First-principles data

1. CuFe5N4 (C2/m): r²SCAN heat of formation 0.12 eV atom⁻¹
2. orthorhombic ZnCoB (Pnma): r²SCAN net magnetic moment μ 0.00 μ_B/atom